Simulation summary

ordered AlSb0.5As0.5 (P-4m2, #115), P in an interstitial position, ordered alloy by DD-RSH-CAM => distance from the P atom to its nearest neighbour, Al (charge +1) 2.26 Å, distance from the P atom to its nearest neighbour, As (charge 0) 2.22 Å, distance from the P atom to its nearest neighbour, Al (charge -1) 2.30 Å